Formula; Space group; System; Theory; Result
α-Al2O3; R-3c; N on O's site next to interstitial Cu, charge +2, spin 1, about C1 symmetry; PBEsol on HSE06 geometries; "net unpaired spin on all aluminum atoms combined 0.03 electrons; net unpaired spin on all copper atoms combined 0.81 electrons; net unpaired spin on all nitrogen atoms combined 0.36 electrons; net unpaired spin on all oxygen atoms combined 0.81 electrons"
Al1 N1; -; defect pair of Li incorporated on the Al sublattice and Ca incorporated on the Al sublattice, charge 0, spin 1/2, about C1 symmetry; DFT-HSE06; "net unpaired spin on all aluminum atoms combined 0.04 electrons; net unpaired spin on all calcium atoms combined 0.01 electrons; net unpaired spin on all lithium atoms combined 0.05 electrons; net unpaired spin on all nitrogen atoms combined 0.90 electrons"